First-principles data

Within LAK, Mg$_{2}$CdHg$_{5}$S$_{8}$ (space group I$\bar{4}$2m, no. 121) is found to have a hole effective mass m$_{h}$* harmonically averaged over directions of 0.333 m0.
Within r2SCAN+rVV10, a two-dimensional (2D) nanosheet of TiNbSe (space group P4/nmm, no. 129) (1 monolayer) is found to have an E$_{vac}$ − E$_{F}$ of 4.4 eV.
Within MACE-MPA-0 (machine-learned potential), Sc6O5 (space group C2/m) is found to have a formation energy of -2.8 eV/atom.
Within vdW-DF-C09, MgRhPdZn (110) (space group F$\bar{4}$3m, no. 216) (d$_{slab}$ = 6.4 Å) is found to have a density of electronic states g(E) within roughly 0.2 eV on either side of the Fermi level of 0.394 states/eV per atom.
Within DFT (r2SCAN), NbTi$_{5}$C$_{6}$ (space group C2/m, no. 12) is found to have a smallest interatomic separation of 2.156 Å.
Within DFT (r2SCAN), substitutional Na (site 2 of 3) in open-framework silicon (Si24) (1 of 36 replaced) is found to have a unit cell dimension a of 3.745 Å, a unit cell dimension b of 10.84 Å, a cell length c of 12.78 Å, an average distance from the dopant site to its 4 nearest neighbors of 2.972 Å and a ΔV/V (per-atom volumes) of -0.409 %.
Within DFT (r2SCAN), Ga$_{2}$Al$_{3}$N$_{5}$ (001) (space group C2/m, no. 12) (d$_{slab}$ = 9.2 Å) is found to have an electron affinity (EA) of 2.8 eV.
CdHgO$_{2}$ (11$\bar{2}$0) (space group R$\bar{3}$m, no. 166) (d$_{slab}$ = 7.0 Å) was studied in DFT (r2SCAN), where its surface formation energy equals 0.6 J/m2.
A neutral Sn vacancy in Pt$_{9}$AlSn$_{2}$ (space group P4/mmm, no. 123) (24-atom cell, chemical potentials of the pure elements) was studied in DFT (r2SCAN), where its formation enthalpy equals 2.6 eV.
Zr3Ti3CoSe2 (space group P-62m) was studied in DFT (r2SCAN), where its K$_{0}$ equals 140 GPa.
Within r2SCAN+D4, a neutral F vacancy in Fr$_{2}$KAgF$_{6}$ (space group Fm$\bar{3}$m, no. 225) (supercell of 30 atoms) is found to have a density of electronic states g(E) within roughly 0.4 eV on either side of the Fermi level of 0.433 states/eV per atom.
Within DFT (PBEsol), Rh2NiInB (space group P4/mmm) is found to have a density of electronic states g(E) within roughly 0.4 eV on either side of the Fermi level of 0.392 states/eV per atom.